Computed values

[HSE06 on r²SCAN geometries] amorphous gallium-zinc oxide (1:1 Ga:Zn), O atom (bonded to 2 Ga and 2 Zn; 2.67 Å from the defect) at interstitial H (charge -1; as H on metal; nearest metals Zn at 1.6 Å, Zn at 1.6 Å, Ga at 2.7 Å, Ga at 3.0 Å and Ga at 3.4 Å) (remark: such values missed their lab check; a learned potential made the glass; usually not the lowest form at this charge; includes a lasting rearrangement of the glass): C_Q(¹⁷O) = -2.65 MHz
[binary-encounter-Bethe (BEB) theory on Hartree-Fock orbitals with an ωB97M-V threshold] gaseous Zr(NHtBu)(OMe)3, name: (tert-butylamido)trimethoxozirconium (remark: not checked against measurements): total electron-impact ionization cross section Q_ion(70 eV) = 29.3 Å², total electron-impact ionization cross section Q_ion(100 eV) = 29.1 Å², total electron-impact ionization cross section Q_ion(200 eV) = 23.8 Å², total electron-impact ionization cross section Q_ion(500 eV) = 14.3 Å², total electron-impact ionization cross section Q_ion(1000 eV) = 8.71 Å²
[PBEsol on r²SCAN+rVV10 geometries] free-standing Hf0.5Zr0.5O2 slab (parent phase: antipolar orthorhombic Pbca, orientation: (100), cation layers: 6), Miller indices referred to a 10.0 × 5.2 × 5.1 Å cell, alternating Hf and Zr planes, 1 O each replaced by 2 Cl per surface per 27 Å² cell (remark: not checked against measurements): surface energy per unit area (mean of both faces, relative to the crystal and free HCl and H2O at 0 K) = 0.99 J/m^2, total energy referenced to the monoclinic (P21/c) bulk crystal and isolated HCl and H2O at T = 0 K = 313.9 meV per cation, bulk energy of the parent phase with respect to monoclinic P21/c bulk = 40.9 meV per cation, absolute vacuum-level difference between the two surfaces = 0.00 eV
[PBEsol on HSE06 geometries] α-quartz SiO2 (space group P3221), C on O's site next to interstitial K, charge 0, spin 1/2, about C1 symmetry, nucleus: C with 3 Si at 1.82 to 1.84 Å, part of the defect and with the most spin: A_iso(¹³C) = 50.6 MHz, anisotropic ¹³C HFC A_aniso (A∥ = A_iso + 2A_aniso) = 64.6 MHz, site spin magnetisation (Voronoi-cell integration) = 0.770 electrons
[DFT (r2SCAN)] polar orthorhombic (Pca21) HfO2 with Ba on 3.12% of the cation sites and Nb on 6.25% of the cation sites, σ = 0, one Hf29Nb2BaO64 SQS supercell, coherent polarization reversal with polar/spacer layer exchange (remark: the same calculation in r2SCAN+rVV10 missed its lab check; another path to the same state is lower; real films switch at far lower fields): ideal coercive field from the steepest point of the switching energy profile, forward = 10.7 MV/cm, Ec (intrinsic, max. path slope, backward) = 12.7 MV/cm
[r²SCAN+rVV10] hydroxylated monoclinic ZrO2(-111), with 2.3 terminal OH, 2.3 bridging OH and 2.3 H2O per nm², reaction O-H* + AlMe2(OiPr) → O-AlMe(OiPr)* + CH4 (first ligand exchange), 1.33 nm² cell (remark: not checked against measurements): E_rxn (separated products vs. separated reactants) = -3.96 eV, reaction energy for the lowest-energy site found, between separated reactants and separated products = -4.06 eV, reaction energy ΔE, separated reactants → adsorbed products (before desorption) = -4.23 eV, energy required to desorb the gaseous product = 0.26 eV
[r²SCAN+rVV10] Si(100)-(2×1) slab fully Br-capped at the dimers, one Br per dimer atom, etch step (*Si)2(*SiBr)SiBr + H(g) → (*Si)(*SiBr)SiHBr + *Si• (H• breaking the Si-Si back bond), 1.18 nm² surface cell: ΔZPE of adsorption before reaction = 0.03 eV, ZPE correction to the reaction energy (separated reactants → product) = 0.20 eV
[optB88-vdW//rev-vdW-DF2] H2* → 2 H* on Al/Rh-terminated RhAl(110) at 13.8 H nm⁻² precoverage, surface cell area 1.01 nm² (remark: not checked against measurements): ΔEr (each adsorbed species calculated separately) = 0.09 eV
[r²SCAN+rVV10] wurtzite cadmium(II) sulfide (space group P6_3mc), Ar at an interstitial site: net atomic charge of Ar from Bader analysis, defect charge state 0 = -0.09 e
[TASK] Ga dangling bond (backed by three N) with added NH2 near the interface of HfO2 on GaN(0001), depth 0.7 Å in the GaN, Ga-polar (0001) face against HfO2, interface 1 (remark: one site in one model; a lower structure may be missing; the passivant also bonds to other atoms; its depth differs with its charge; the same calculation in HSE06 missed its lab check): energy of the +2/0 transition level relative to the valence-band edge of GaN = 0.02 eV
[HISS] Si replacing Hf near the interface of an amorphous HfO2 layer on amorphous InGaZnO4, depth in a-HfO2 = 2.6 Å, relative to interface 1 (remark: one site in one model; a metastable level in HSE06; the same calculation in HSE06 missed its lab check): (+1/0) charge transition level above the VBM of amorphous InGaZnO4 = 1.60 eV
[DFT (r2SCAN)] In-Ga-Zn oxide (amorphous, 10:1:1 metal atomic ratio), In atom (bonded to 6 O; 3.68 Å from the defect) at an O vacancy holding one H (charge +1; as H on metal; the missing O was bonded to 1 In, 1 Ga and 1 Zn; nearest metals Ga at 1.8 Å, Zn at 2.0 Å, In at 2.2 Å, In at 3.3 Å and In at 3.7 Å) (remark: such values missed their lab check, which had only other elements; a learned potential made the glass; the structure isn't a minimum in HSE06): ¹¹⁵In nuclear quadrupole coupling constant (C_Q) = 271 MHz, electric field gradient asymmetry parameter = 0.38
[rev-vdW-DF2] hydroxylated (-111)-oriented monoclinic HfO2 surface with 2.3 × 10¹⁴ terminal and 2.3 × 10¹⁴ bridging OH per cm², band of the S-O stretch of O bonded to S (one mode per cell) at the reacting site after the step OH* + MeSO3H → O3SMe* + H2O, cell area 1.3 nm² (remark: such values missed their lab check in r2SCAN+rVV10; the product may have lower forms): harmonic normal-mode frequency = 1203 1/cm
[DD-RSH-CAM] ferroelectric LN, Mn on the Nb site (remark: this charge state isn't settled): d_min(Mn–O), q = -4 = 2.07 angstrom, Δr(Mn) from the lattice site, q = -4 = 0.05 angstrom
[harmonic transition-state theory on RPBE//rev-vdW-DF2] reaction Mo(PhEt)2* → Mo(PhEt)* + PhEt* on Mo(110) precovered with 0.6 PhEt per nm², 1.75 nm² cell, PhEt: ethylbenzene (remark: the path may rise further; any barrier to entering the layer is left out; only an estimate, as no saddle converged; may be too fast, as any rise to the separated fragments isn't counted): log10 of the reactive uptake coefficient at 300 °C, excluding site blocking by the layer = -19.5
[r²SCAN-D4//ωB97X-D3(BJ)] pre-reaction complex of the gas-phase protolysis TiF4 + CH3SH → Ti(CH3S)F3 + HF, spin multiplicity 1 (remark: not checked against measurements): enthalpy relative to the separated reactants at 298 K = -39.5 kJ/mol
[DFT (r2SCAN)] GaN (gallium(III) nitride), P on the N site neighboring Be at an interstitial site, charge +2, Cs symmetry, local vibrational mode: the 3rd highest of 6, mostly of atoms other than the defect's Be, in a phonon gap: highest single-atom kinetic energy fraction of the mode among 3 N neighbors at 1.70 Å from the defect Be atom = 0.35, fractional contribution to the mode's kinetic energy from the 2nd largest contributor of 3 nitrogen atoms 1.70 Å from the defect's beryllium = 0.34, fraction of the mode's kinetic energy on an N atom 1.70 Å from the defect's Be (3rd largest fraction among 3 such atoms) = 0.17
[rev-vdW-DF2] pristine AlN(10-10), ordered monolayer of the amine C12H27N (R-NH2 → RNH2*, R = dodecyl), 3.24 molecules/nm², 1 per cell (remark: this kind of calculation missed its lab check; such changes were mostly too negative; protons moved, so the layer isn't quite the equation's product): ΔWF upon coating (vacuum-level offset, band bending not included) = -0.39 eV
[r²SCAN+rVV10] hydroxylated wurtzite ZnO(10-10), with 3.0 terminal OH, 3.0 bridging OH and 3.0 H2O per nm², C atom (in C4H13N2Si; bonded to 3 H and N; one of 4 alike) of the adsorbed product of the step O-H* + SiH(NMe2)3 → O-SiH(NMe2)2* + HNMe2, coverage 0.75 per nm² (remark: the product may have lower forms): shortest C–H bond length = 1.09 angstrom, length of the longest carbon–hydrogen bond = 1.10 angstrom, internuclear distance of the carbon-nitrogen bond = 1.45 angstrom, height along the surface normal, measured from the adsorbate-free slab's topmost heavy atom = 1.8 angstrom
[hybrid DFT (HSE06)] rhombohedral lanthanum aluminum oxide, N on the O site neighboring a vacancy on the La sublattice, most favourable atomic arrangement for each defect charge (remark: rough, as the host's stress is far from linear; the supercell may bias an open shell's anisotropy; not checked against measurements): biaxial strain coefficient of the formation energy ((001) plane, tensile strain positive) in charge state +1, Fermi energy at the valence-band maximum = -19 meV/%, lowest slope of formation energy vs. tensile strain among defect orientations, uniaxial stress along [100], charge +1, Fermi level at the valence band maximum = -102 meV/%, maximum strain derivative of the defect formation energy over orientations, uniaxial tension along [100], charge state +1, Fermi level at the VBM = 47 meV/%
[PBE0-D3(BJ) on r²SCAN+rVV10 geometries] ZnSnO3 glass, reaction Sn-O + NH3 → Sn-NH2 + H-O of one molecule with one Sn-O bond, attack at Sn with 6 O nearest neighbors, breaking a typical 2.04 Å bond to O, which has 2 Sn and 1 Zn neighbors and bond angles of 127° and 128° with that bond (remark: a learned potential made the glass; a higher saddle may lie on the way): theoretical Γ-point band gap of the cell at the transition state = 3.29 eV
[HSE06-D3(BJ)//r²SCAN+rVV10 with a ωB97M-V cluster correction] β-Si3N4(10-10) surface with 4.5 NH2 groups and 4.5 NH groups per nm², etch step (*N)3Si(NH2) + HF(g) + NH3(g) → (*N)3SiF + NH3(g) + NH3(g) (HF replacing NH2, with NH3 as the proton's relay), 1.32 nm² surface cell (remark: r2SCAN+rVV10 missed its lab check on barriers): activation barrier relative to the adsorbed reactants = 0.77 eV
[DFT (r2SCAN)] amorphous In-Ga-Zn oxide (In:Ga:Zn = 2:1:3), Ga atom (bonded to 4 O; 3.62 Å from the defect) at interstitial H (charge +1; as a hydroxyl; nearest metals In at 2.5 Å, In at 2.7 Å, In at 2.8 Å, Zn at 2.9 Å and Zn at 3.1 Å) (remark: such values missed their lab check; a learned potential made the glass): ⁷¹Ga C_Q = 12.5 MHz, electric field gradient asymmetry parameter = 0.57
[PBEsol on r²SCAN geometries] AlSc (space group Pm-3m), Sn diffusion via vacancies, initial Sn substitution on the Sc sublattice with an Sc vacancy, most stable pair places Sn on an Al site, chemical-potential bounds set by the pure elements or zero vacancy formation energy, no other compounds considered (remark: the same calculation in r2SCAN missed its lab check; the whole cell distorts, so it may depend on the cell's size; may not be converged with the cell's size; an upper bound; diffusion in real samples may be far faster): Q with thermal equilibrium vacancies (Sc-rich limit) = 2.28 eV, Q with thermal equilibrium vacancies (Al-rich limit) = 1.35 eV
[HSE06 ΔSCF on r²SCAN+rVV10 geometries] amorphous Al2O3 with 7.2 F per nm², O atom (bonded to Ru, and to Al of the surface) of intact adsorbed RuO4, coverage 0.90 per nm² (remark: its lab check passed, but had no case like this; one small patch, and a learned potential made the glass; the surface is metastable, as it has a lower form; less sure, as electrons probably drifted into a level that the hole pulls down): O 1s core ionization energy (relative to the vacuum level of the surface with no adsorbate, calibrated using one experimental peak) = 539.09 eV, ΔBE(O 1s) vs. the substrate peak = 1.37 eV
[TASK on r²SCAN+rVV10 geometries] short-circuited Mo(110)/ZrO2(001)/Mo(110) capacitor with a polar Pca2_1 film, 8 cation planes thick, electrodes of bcc molybdenum strained to match the film, sharp single-domain model, polarization counted from cubic fluorite, 1/2 O removed and 1/2 F added for every outermost cation at the top interface, polarized toward the top interface (remark: the same calculation in HSE06 missed its lab check): φBn at the interface where P points from the electrode into the film = 1.75 eV, n-type Schottky barrier with polarisation pointing towards the interface = 1.95 eV, hole Schottky barrier height with polarization pointing away from the interface = 3.36 eV, EF − EV at the interface that the polarisation points towards = 3.17 eV
[optB88-vdW//rev-vdW-DF2] the reaction Ni(CH2CHCH2)(Cp)* → Ni(CH2CHCH)(Cp)* + H* on Ni/Si-terminated NiSi(111) precovered with 4.3 I per nm², 1.16 nm² cell (remark: the same calculation in rev-vdW-DF2 missed its lab check on clean surfaces' barriers; the layer rearranges into a higher form than its reference, and a lower one may exist): barrier height from the adsorbed reactant to the transition state = 1.07 eV
[BEEF-vdW on rescaled rev-vdW-DF2 geometries] inward diffusion of F at the Al-terminated γ-TiAl(110) surface, indices of the four-atom cell, the most weakly bound atom of an adsorbed layer of 10.2 F atoms/nm² (7 per cell), with the others left on the surface, from its most stable site on the surface to that up to 2.15 Å deep (remark: not checked against measurements; a lower route may have been missed): energy barrier for the entire pathway, neglecting zero-point vibrational energy = 2.54 eV
[LC-ωPBE-D3(BJ)/SMD//B3LYP-D4] cleavage of the Si–Ge bond by HF in water for the Si(GeH3)(SiH3)(OH)-GeH3 cluster model of SiGe, explicit solvation by 3 further H2O, 1 mol dm⁻³ etchant, by an associative mechanism (remark: this method missed its lab check; in ωB97M-V/SMD it lies below a neighboring minimum, so is no barrier from that side): relative Gibbs free energy of TS1 (Si-F bond forming and 2 H transfers, 25 °C, separated reactants set to zero) = 61.6 kJ/mol
[HSE06 on r²SCAN geometries] amorphous Ga-Zn oxide (Ga:Zn = 5:1), O atom (bonded to 2 Ga; 3.06 Å from the defect) at interstitial H (charge -1; as H on metal; nearest metals Ga at 1.7 Å, Ga at 1.8 Å, Ga at 2.8 Å, Ga at 3.0 Å and Ga at 3.6 Å) (remark: such values missed their lab check; a learned potential made the glass; usually not the lowest form at this charge; includes a lasting rearrangement of the glass; the sign means little, as η is near 1): C_Q(¹⁷O) = -4.70 MHz
[a mean-field microkinetic model on optB88-vdW//rev-vdW-DF2 (worse than guessing on published processes)] thermal ALD of Al3Sc on Al/Sc-terminated Al3Sc(111) from Sc(Me-amd)Cp2, then AlH3(N(CH3)3), doses: 10 Pa for 2 s then 100 Pa for 10 s, with 5 s purges, Me-amd: N,N'-dimethylacetamidinate (remark: this model missed its lab check; the model has no sink for the precursor's carbon, so any that stays limits growth; saturation is unsure, as dense layers rebuild the surface; no growth of Al3Sc, with solid C favoured; that may be false, as this functional puts deposition too far uphill): net GPC (Al, 300 °C) = 0.00 atoms/nm², net GPC (Sc, 300 °C) = 0.00 atoms/nm²
[PBEsol on HSE06 geometries] beta-gallia (space group C2/m), Fe on the Ga site neighboring N on the O site, charge +1, spin 5/2, on the Ga site with 6 O at a mean 2.00 Å and the O site with 3 Ga at a mean 1.87 Å, about Cs symmetry, nucleus: Ga with 6 O at 1.93 to 2.07 Å, 3.07 Å from the atom with the most spin, mean of 2 alike (remark: the isotropic part lacks core polarization): isotropic hyperfine parameter a(⁶⁹Ga) = 6.97 MHz, ⁶⁹Ga anisotropic hyperfine parameter b (A∥ = a + 2b) = 0.76 MHz